Crystal	Symmetry	Theory	Remark	Result
V₃MoW	#63	r2SCAN	-	avg. distance from Mo to its 8 NNs 2.640 Å
Nb₆Mo₂WPt₃	#71	PBEsol	doubtful: the cells may differ in a second way, such as a distortion that only some of them made, so their differences needn't come from the stated change	avg. distance from Mo to its 8 NNs 2.789 Å; avg. distance from W to its 8 NNs 2.741 Å